{"formula": "VNiF₆", "sg": "R3̄, No. 148", "case": "constrained to the NiWF₆ lattice", "xc": "r²SCAN", "average nearest-neighbor distance [Å]": 1.875, "mean bond length between the V site and its 6 nearest neighbours [Å]": 1.857}
{"formula": "ZrBa₂GeO₆", "sg": "Fm3̄m, No. 225", "xc": "HSE", "theoretical electronic band gap [eV]": 5.70}
{"formula": "Pt₈Co", "sg": "I4/mmm, No. 139", "xc": "GGA-PBEsol", "lowest zone-center optical phonon frequency (negative if imaginary) [cm-1]": 92.61}
{"formula": "PbFe₂Ba₃O₉", "sg": "P3̄m1, No. 164", "xc": "r²SCAN", "remark": "not the ground state", "formation energy from the elements [eV/atom]": -2.09}
{"formula": "AgCuHgSiTe4", "sg": "I-4", "xc": "HSE", "theoretical electronic band gap [eV]": 0.71}
{"formula": "AuLiH₂", "sg": "R3̄m, No. 166", "case": "uniaxial strain ∥ [112̄0]: -3%", "xc": "HSE", "c [Å]": 14.41, "D_calc [g/cm3]": 8.037, "average nearest-neighbor distance [Å]": 1.731, "minimum first-shell distance around H [Å]": 1.648, "distance from H to its farthest first-shell neighbor [Å]": 1.648, "average Poisson strain [%]": 0.685}
{"formula": "InYS₂", "sg": "P6₃/mmc, No. 194", "xc": "HSE", "theoretical direct band gap [eV]": 2.427, "directional harmonic mean hole mass ⟨1/mh*⟩⁻¹ [m_e]": 0.307}
{"formula": "MnCuZn6", "sg": "P4/mmm", "case": "-2% biaxial strain in the (001) plane", "xc": "mTASK", "near-Fermi-level density of states (DOS, window half-width ≈ 0.2 eV) [states/eV per atom]": 0.253, "spin polarization P close to the Fermi level [%]": -28.10, "largest local spin magnetic moment μ_spin [Bohr magnetons]": 4.051}
{"formula": "Ga₂InBP₄", "sg": "R3m, No. 160", "case": "(0001) in-plane biaxial strain of -0.5%", "xc": "HSE", "theoretical direct band gap [eV]": 0.877, "strain-induced change in total energy [meV atom⁻¹]": 0.576, "mean in-plane stress σ∥ (positive = tensile) [GPa]": -0.956}
{"formula": "Sc2InAlGa2N6", "sg": "Pm", "xc": "SOGGA", "enthalpy of mixing ΔH_mix from the Pm end members Sc₂InGa₃N₆ and Sc₂InAl₃N₆ [meV atom⁻¹]": 7.877}
{"formula": "B8 AlP", "case": "under an applied pressure of 8 GPa", "xc": "r²SCAN", "remark": "without LO-TO splitting", "highest-frequency Γ mode without LO–TO splitting [cm-1]": 489}
{"formula": "ThCaF₆", "sg": "Fm3̄m, No. 225", "xc": "r²SCAN", "formation energy from the elements [eV/atom]": -4.27}